Compound & Symmetry & System & Theory & Remark & Result \\
\hline
Ir(CH2CHCH2)3(a) → Ir(CH2CHCH2)2(CH2CHCH)(a) + H(a) on the Ir(100) facet & - & - & harmonic transition-state theory on rev-vdW-DF2 & this method missed its lab check on barriers & log10 k_fwd (s⁻¹) at 200 °C 9.1; log10 k_fwd (s⁻¹) at 300 °C 9.9; log10 k_fwd (s⁻¹) at 400 °C 10.5; log10 of the backward rate constant in site⁻¹ s⁻¹ at 300 °C and unit coverages -23.9; log10 γ at 300 °C, γ = reaction probability per gas-surface collision 0.0 \\
amorphous In-Ga-Zn oxide (In:Ga:Zn = 1:1:4) & - & O atom (bonded to 4 Zn; 2.99 Å from the defect) at interstitial H (charge -1; as a hydroxyl; nearest metals Zn at 2.3 Å, Zn at 2.5 Å, Zn at 2.5 Å, Zn at 2.6 Å and Zn at 2.9 Å) & r²SCAN & such values missed their lab check; a learned potential made the glass; metals trap two of the electrons, and in HSE06 such forms are almost never as stable as charge +1; includes a lasting rearrangement of the glass & ¹⁷O QCC (C_Q) -1.22 MHz; asymmetry parameter of the nuclear quadrupole interaction 0.29 \\
amorphous In-Ga-O with In:Ga = 3:1 & - & O atom (bonded to 4 In; 3.86 Å from the defect) at an O vacancy (charge 0; the missing O was bonded to 4 In; nearest metals In at 1.7 Å, In at 2.3 Å, In at 2.6 Å, In at 2.7 Å and Ga at 2.9 Å) & r²SCAN & not checked against measurements; a learned potential made the glass; it may ionize in a larger cell; with the core hole its sign may differ & O 1s BE shift (initial state only) vs. mean O BE of the defect-free film 0.17 eV; initial-state O 1s core-level binding energy shift relative to the same atom in the defect-free structure -0.09 eV \\
reaction AlH3(N(CH3)3)* → AlH3* + N(CH3)3* on Al/Ni-terminated NiAl(110) precovered with 2.4 dmap per nm² & - & 1.64 nm² cell, dmap: 1-dimethylamino-2-propoxide & r2SCAN+rVV10//rev-vdW-DF2 & the same calculation in rev-vdW-DF2 missed its lab check on clean surfaces' barriers; the layer has a lower arrangement that the search missed; the barrier may be far too high, as the path may not begin at the reactant's lowest pose; the clean surface's cell may differ in width; the clean surface's value is doubtful & TS energy shift, covered minus clean surface, gas-referenced 0.11 eV \\
hydroxylated monoclinic HfO2(-111), with 2.3 terminal OH, 2.3 bridging OH and 2.3 H2O per nm² & - & C atom (in C5HF6O2; bonded to 3 F and C; one of 2 alike) of reacted hexafluoroacetylacetone (enol) (split into C5HF6O2 (on Hf) and H (on O)), coverage 0.76 per nm² & r2SCAN+rVV10 & other products may be lower & shortest C-F bond distance 1.34 angstrom; longest C–F bond 1.35 angstrom; length of the C–C bond 1.54 angstrom; vertical distance above the highest heavy atom of the adsorbate-free surface 3.0 angstrom \\
BN & F-43m, no. 216 & tin interstitial defect (Sn_i), ground-state configuration along the migration path & GGA-PBEsol & a rival form or path lies close; not checked against measurements & P_min (q = +2, EF at VBM), lowest principal value of the elastic dipole tensor Pij (P > 0 for expansion) 50.0 eV; intermediate principal value of the elastic dipole tensor (positive = expansive) for charge state +2, Fermi level at the VBM 56.9 eV; largest elastic dipole eigenvalue at charge +2, Fermi energy at the valence-band maximum (positive if the lattice expands) 85.4 eV \\
a Si dangling bond (backed by three Si) near the interface of HfO2 on Si(001) & - & 0.6 Å into the Si from interface 1, the upper (001) face of Si against HfO2, total charge 0, reaction: Si• + HCl → Si-Cl + H & r²SCAN & one path at one site in one model; the bonds that change differ from those named; the released atom ends up bonded, not free; not checked against measurements & EFS − EIS -1.40 eV \\
the reaction MoHCp(CO)3* → MoH(CO)3* + (Cp)* on Mo(110) precovered with 9.1 NH per nm² & - & 1.75 nm² cell & harmonic transition-state theory on RPBE//rev-vdW-DF2 & the layer has a lower arrangement that the search missed; the barrier may be far too high, as the path may not begin at the reactant's lowest pose; only an estimate, as no saddle converged; may be too fast, as any rise to the separated fragments isn't counted & log10 of the reactive sticking coefficient at 300 °C, neglecting site blocking by the layer -21.0 \\
amorphous Ga-Zn-O with Ga:Zn = 5:1 & - & Zn atom (bonded to 5 O; to 4 O without the defect; 2.58 Å from the defect) at an O vacancy holding two H (charge +2; as one H on metal and a hydroxyl; the missing O was bonded to 3 Ga; nearest metals Ga at 1.8 Å, Ga at 1.8 Å, Ga at 2.5 Å, Ga at 3.3 Å and Ga at 3.4 Å) & r²SCAN & not checked against measurements; a learned potential made the glass; without the cell's charged background, about 0.2 eV higher per unit of positive charge; with the core hole its sign may differ & Zn 1s BE shift (initial state only) vs. mean Zn BE of the defect-free film 0.58 eV; initial-state Zn 1s core-level binding energy shift relative to the same atom in the defect-free structure 0.51 eV \\
Al2O3(0001) (α phase, bare surface) & - & reaction Al(SCH3)2* + CH3SH(g) → Al(SCH3)3* + H* (on O) at a top Al atom (originally bonded to 3 O), 1.37 nm² surface cell & RPBE//r2SCAN+rVV10 & not checked against measurements & reaction energy of the ligand uptake step -1.70 eV \\
aqueous [Bi(C2H4NO2)2(H2O)3]⁺ & - & roughly pentagonal bipyramidal, singlet, ligand bound by 2 amine N and 2 carboxyl O; ligand, in any protonation state: glycinate & ωB97M-V/SMD//B3LYP-D4 with no outer waters & - & E_HOMO -9.919 eV; E_LUMO (possibly a diffuse state) 0.538 eV; implicit solvation energy -436.1 kJ/mol; dipole moment μ about the centre of mass 19.58 D \\
a-HfO2-coated a-Al2O3 & - & O atom (bonded to 3 Al at 1.77 to 1.81 Å; 2.0 Å from the defect's centre; 3.0 Å into the amorphous Al2O3 from the interface) at an O vacancy (charge +2; 4.2 Å into the amorphous Al2O3 from the interface) in a stack & r2SCAN ΔSCF on HSE06 geometries & atoms' shifts narrowly missed their lab check; one small model of the interface; includes a wider rearrangement of the stack & ΔBE (O 1s, same atom, with defect minus without) 1.42 eV \\
Si2N2O & Cmc21 & B on Si's site next to P on Si's site, charge +1, spin 1/2, about C1 symmetry, nucleus: Si with 1 O at 1.61 Å and 3 N at 1.70 to 1.82 Å, 1.82 Å from the atom with the most spin & r2SCAN on HSE06 geometries & not fully relaxed & N↑ − N↓ in the atom's Voronoi cell -0.008 electrons \\
zinc blende GaP & F-43m, no. 216 & vacancy–oxygen complex (V_Ga–O_P), charge -1, spin 1/2, about C1 symmetry, nucleus: P with 4 Ga at 2.36 to 2.41 Å, 7.44 Å from the atom with the most spin & PBEsol on HSE06 geometries & the isotropic part lacks core polarization; in a test radical the isotropic part was over 25% off the all-electron value & isotropic ³¹P hyperfine coupling constant 27.9 MHz; anisotropic part of the ³¹P hyperfine tensor, (A∥ − a_iso)/2 13.9 MHz \\
cubic ZnS (F-43m) doped with Br on 3.12% of the S sites (8.0×10²⁰ cm⁻³) & - & periodic neutral impurities, r2SCAN lattice of the undoped host, spin-orbit coupling neglected & LAK on r2SCAN geometries & not checked against measurements & Fermi level position above the conduction band edge of the undoped host in the rigid-band approximation (RBA) at the same electron count 0.923 eV; DOS at the Fermi level in the rigid-band approximation (undoped host, same electron density) 3.3e+21 per eV per cm³ \\
amorphous SiO2 slab bearing 1.4 free OH groups per square nanometer & - & one impact of a neutral 5 eV Cl atom, incident along the normal, aimed at a point 0.1 Å from the highest Si atom, on a line that passes 1.28 Å from O at the top and 1.96 Å from H 0.1 Å above the top, slab at 0 K, depths below the host's highest atom, negative above it & r2SCAN molecular dynamics & the total energy wasn't well conserved; one trajectory, not a mean; a learned potential made the glass & substrate kinetic energy Ek at 118.3 fs 1.90 eV; substrate kinetic energy Ek at 158.6 fs 2.48 eV; substrate kinetic energy Ek at 239.6 fs 2.40 eV; substrate kinetic energy Ek at 280.1 fs 2.19 eV; substrate kinetic energy Ek at 320.6 fs 2.21 eV; substrate kinetic energy Ek at 401.6 fs 1.68 eV \\
diffusion of the interstitial H along the Σ5 (210)[001] symmetric tilt grain boundary in rock-salt TiN & - & - & RPBE & not checked against measurements & point-defect segregation energy from bulk TiN (negative if exothermic) -2.49 eV \\
wurtzite AlN & - & vacancy–magnesium complex (V_Al–Mg_Al), charge -1, spin 3/2, about Cs symmetry, nucleus: Al with 4 N at 1.87 to 1.89 Å, 3.74 Å from the atom with the most spin, mean of 2 alike & PBEsol on HSE06 geometries & the isotropic part lacks core polarization & ²⁷Al Fermi contact coupling A_iso -7.21 MHz; b(²⁷Al) = (A∥ − A_iso)/2 0.33 MHz \\
antiparallel (AP) GaSe-type AlS bilayer, stacked AbbA CbbC from bottom to top & - & stacking sequence read from the bottom up, capital letters denote anions & LDA & not checked against measurements & theoretical Eg 1.76 eV \\
splitting of adsorbed O2 into 2 adsorbed oxygen atoms on the ruthenium (0001) surface carrying 2.9 PF3 species per square nanometer & - & surface cell area 1.02 nm² & harmonic transition-state theory on RPBE//rev-vdW-DF2 & an adsorbed state may be short-lived; the saddle is mainly another motion than the bond's breaking & log10 k_fwd (s⁻¹) at 200 °C 10.3; log10 k_fwd (s⁻¹) at 300 °C 10.6; log10 k_fwd (s⁻¹) at 400 °C 10.9 \\
SiCl3 adsorbed on Ni-terminated δ-Ni2Si(100) (axes b < a < c) precovered with 1.9 PF3 per nm² & - & 1.05 nm² cell & optB88-vdW//rev-vdW-DF2 & the same calculation in rev-vdW-DF2 missed its lab check on clean surfaces & E_form (ref. HCl(g), SiH4(g), H2(g)) -4.13 eV; adsorption energy relative to that on the clean surface (positive = destabilized) -0.10 eV \\
monoclinic ZrO2 & P2_1/c, no. 14 & chlorine–carbon complex (Cl_O–C_O), charge -2, spin 1/2, on the O site with 4 Zr at a mean 2.21 Å and the O site with 3 Zr at a mean 2.09 Å, about C1 symmetry, nucleus: C with 4 Zr at 2.13 to 2.21 Å, part of the defect, 4.83 Å from the atom with the most spin & DD-PBE0 on HSE06 geometries & - & A_iso(¹³C) -0.21 MHz; dipolar ¹³C hyperfine coupling constant T (A∥ = a_iso + 2T) -0.08 MHz; N↑ − N↓ in the atom's Voronoi cell 0.000 electrons \\
hydroxylated bixbyite Y2O3(111) surface with 3.1 bridging OH groups per nm² & - & surface Y atom (bonded to 5 O, and to N of the adsorbate; 1.3 Å below the adsorbate-free surface's top heavy atom; one of 2 alike) beside the adsorbed product of the step O-H* + Ti(NMe2)4 → O-Ti(NMe2)3* + HNMe2, θ = 0.52 nm⁻² & r2SCAN ΔSCF on r2SCAN+rVV10 geometries & its lab check passed, but had no case like this; the product may have lower forms; less sure for a transition metal in a compound & ΔEB(Y 3d5/2) relative to the substrate line 0.13 eV; initial-state term of ΔEB(Y 3d5/2) relative to the substrate line 0.16 eV; Y 3d5/2 core-level shift from the substrate line (final-state part only) -0.03 eV \\
Rh(100) surface carrying 27.9 adsorbed hydrogen atoms per nm², with no termination before adsorption & - & 1.15 nm² surface cell & r2SCAN+rVV10 & its electronic state is in doubt; r2SCAN+rVV10's magnetism here may be an artefact & broken back-bond count per simulation cell 0 \\
amorphous In-Zn-O with In:Zn = 1:2 & - & Zn atom (bonded to 4 O; 3.62 Å from the defect) at an O vacancy holding one H (charge -1; as H on metal; the missing O was bonded to 3 In and 2 Zn; nearest metals In at 1.8 Å, Zn at 2.1 Å, In at 2.3 Å, In at 2.8 Å and Zn at 2.9 Å) & HSE06 on r2SCAN geometries & such values missed their lab check; a learned potential made the glass; it may ionize in a larger cell; metals trap two of the electrons, and in HSE06 such forms are almost never as stable as charge +1; the sign means little, as η is near 1 & ⁶⁷Zn C_Q 5.5 MHz \\
amorphous In-Ga oxide (In:Ga = 1:2) & - & In atom (bonded to 6 O; 3.78 Å from the defect) at an O vacancy (charge 0; the missing O was bonded to 2 In and 2 Ga; nearest metals In at 1.8 Å, Ga at 2.1 Å, Ga at 2.1 Å, In at 2.6 Å and Ga at 3.3 Å) & LAK on r2SCAN geometries & such values missed their lab check, which had only other elements; a learned potential made the glass & ¹¹⁵In NMR quadrupolar coupling parameter C_Q -257 MHz \\
vacant Ga site holding 3 added H near the interface between amorphous SiO2 and the amorphous InGaZnO4 beneath it & - & within non-crystalline InGaZnO4, 2.6 Å from interface no. 1 & HISS & one site in one model; the defect moves or rebonds away from this site; includes a wider rearrangement of the stack; an unsure charge correction; the passivant doesn't stay bonded at the defect; not checked against measurements & total binding energy with respect to 3 isolated H atoms (positive = stable), Fermi level at the a-InGaZnO4 valence band edge 17.37 eV \\
P-4m2 GaAlAs2 doped with 1.4×10²¹ cm⁻³ C (12.5% of the Ga sites) & - & ordered alloy supercell, periodic charge-neutral doping, pristine r2SCAN lattice constants, SOC not included & TASK on r2SCAN geometries & not checked against measurements; its carriers are neither clearly free nor bound & total spin moment per impurity 0.71 Bohr magnetons; C local moment 0.12 Bohr magnetons; magnetization on the sites adjacent to C 0.14 Bohr magnetons \\
Al-site Ta at the [001] symmetric tilt Σ5 (310) boundary in the L1₂ intermetallic Al3Sc & - & Al-site substitution at the loosest site, GB area per solute 1.06 nm² & r²SCAN & not checked against measurements & solute segregation energy, referenced to a substitutional site in bulk Al3Sc (negative values favour segregation) 0.10 eV \\
single zirconium atom substituted into the copper lattice 3.6 Å beneath the (100) face & - & - & rev-vdW-DF2 & - & Zr height above the topmost atoms of the clean surface -3.50 angstrom; Zr displacement from the ideal lattice site 0.06 angstrom; minimum Zr–Cu interatomic distance 2.61 angstrom; Zr Bader charge 1.35 e; maximum host-atom displacement 0.20 angstrom \\
amorphous Ga-Zn-O with Ga:Zn = 1:2 & - & O atom (bonded to 1 Ga and 2 Zn; 3.92 Å from the defect) at an O vacancy (charge 0; the missing O was bonded to 1 Ga and 3 Zn; nearest metals Zn at 1.6 Å, Zn at 1.7 Å, Ga at 1.8 Å, Zn at 2.3 Å and Zn at 3.5 Å) & r²SCAN & not checked against measurements; a learned potential made the glass; with the core hole its sign may differ & O 1s BE shift (initial state only) vs. mean O BE of the defect-free film -0.82 eV; initial-state O 1s core-level binding energy shift relative to the same atom in the defect-free structure -0.02 eV \\
bare bixbyite In2O3(111) & - & etch step *OH + *OH → *O + H2O(g) (H2O forming from OH and a neighbouring OH; once the site has reacted with 2 HCl), 1.78 nm² cell & r2SCAN+rVV10 & not checked against measurements; a better way to the gas may need less; the initial surface may have a lower form & maximum energy increase from any state to any later state along the reaction path, counting desorption 2.86 eV \\